DFT results

| compound | system | theory | remark | mean length of the Al–N bonds joining the added atoms to the substrate [Å] | mean length of the Al–Si bonds joining the added atoms to the substrate [Å] |
|---|---|---|---|---|---|
| Si₃N₄/Al(111) interface with fcc Al and a thin melt-quenched Si₃N₄ layer | layer of 51 atoms per nm², mean of 2 samples, 111 Å² surface cell | r2SCAN | a learned potential made the layer | 1.95 | 2.67 |